Computed values

Sr2MgBi2 (space group No. 36) was studied in TM (remark: doubtful: it includes the strain energy of another functional's geometry), where its formation enthalpy equals -0.8 eV/atom.
A neutral sulfur vacancy in UAsS (space group No. 139) (30-atom host supercell) was studied in HSEsol, where its maximum site-projected spin moment equals 2.611 μB.
Within DFT-PBEsol, Zn substituting for Ni (site 1 of 4) in ScMn3Ni8 (space group P3m1) (1 in 24) is found to have a density of electronic states g(E) within roughly 0.4 eV on either side of the Fermi level of 0.909 states/eV per atom, a spin polarisation of the electronic states near the Fermi level of -31.46 %, a total spin magnetic moment of the cell of 41.74 μB and a maximum site-projected spin moment of 3.646 μB.
SrOs2O6(10-11) (space group No. 162) (film thickness 3.4 Å) was studied in HISS+SOC, where its E_vac − E_CBM equals 4.5 eV.
A sulfur substitutional on bromine (next to 1 Ca and 2 Pb) in a sheet of Ca2PbBr6 (1 in every 18 substituted) was studied in HSEsol, where its ionization potential (IP) equals 7.2 eV.
A silicon substitutional on boron in calcite-type ytterbium borate (1 in every 8 substituted) was studied in DSH (remark: doubtful; 4f levels left out), where its calculated width of the largest electronic gap close to EF equals 4.146 eV.
Within DFT (r2SCAN), Mo2RuNi (space group No. 139) is found to have a volume of 14 Å³ per atom.
Within LC-ωPBE, Ge4SeTe3 (space group No. 8) is found to have a calculated width of the largest electronic gap close to EF of 4.141 eV and a calculated E_LUMO − E_HOMO of 4.141 eV.
Ti2TaB6 (space group No. 162) was studied in PBEsol+DMFT, where its largest screened d-shell local moment in the paramagnetic phase equals 0.030 μB and its maximum instantaneous local moment of a d shell equals 1.555 μB.
Within MACE-MPA-0 (machine-learned potential), BaSrCu2O4 (space group No. 2) is found to have a bulk modulus of 84 GPa.
Ti2WCu4Al(010) (space group No. 11) (film thickness 8.3 Å) was studied in DFT (r2SCAN), where its ⟨dNN⟩ equals 2.501 angstrom, its vertical distance between the film's topmost and bottommost nuclei equals 6.653 angstrom and its closest atom–atom distance equals 2.431 angstrom.
Within DFT (r2SCAN), a vanadium substitutional on titanium in TiFeSi (space group No. 189) (1 in every 9 substituted) is found to have a density of electronic states g(E) within roughly 0.4 eV on either side of the Fermi level of 0.573 states/eV per atom, a spin polarisation of the electronic states near the Fermi level of 12.02 %, a total spin magnetic moment of the cell of 9.44 μB and a maximum site-projected spin moment of 1.485 μB.
TlSe-type InGaTe2 (space group No. 140) was studied in LC-ωPBE, where its calculated width of the largest electronic gap close to EF equals 3.726 eV and its calculated E_LUMO − E_HOMO equals 3.726 eV.
PdNb2Te5Se (space group No. 8) was studied in r2SCAN+rVV10, where its density ρ equals 6.991 g/cc, its ⟨dNN⟩ equals 2.670 angstrom, its length of lattice vector a equals 13.73 angstrom, its unit-cell parameter b equals 3.539 angstrom, its c lattice constant equals 11.18 angstrom and its conventional unit-cell parameter β equals 118.1 deg.
Within DFT-PBEsol, SrAgZnSi2(100) (space group No. 119) (film thickness 6.4 Å) is found to have a density of electronic states g(E) within roughly 0.2 eV on either side of the Fermi level of 0.454 states/eV per atom.
SrLa2(10-11) (space group No. 164) (film thickness 12.4 Å) was studied in vdW-DF-C09, where its WF equals 1.7 eV.